DFT results

Q: What does r²SCAN+rVV10 give for a surface In atom (bonded to 4 O, and to 2 F of the adsorbate; 1.0 Å below the adsorbate-free surface's top heavy atom) beside reacted MoF6 (split into F5MoO (with O from the slab, on In) and F (on In)) on clean bixbyite In$_2$O$_3$(111) surface (surface coverage 0.56 nm⁻²) (remark: other products may be lower)?
A: The shortest bond length In-O is 2.11 Å, the longest bond length In-O is 2.13 Å, the shortest bond length In-F (to the adsorbate) is 2.26 Å and the longest bond length In-F (to the adsorbate) is 2.31 Å.